Simulation summary

crystal, case, method, remark, electron affinity [eV]
BiSbSe3, isolated sheet, HSE06@PBE, doubtful, 4.92
ZrTe2I2, "isolated sheet, on the lattice of ThTe2I2", PBEsol, -, 4.44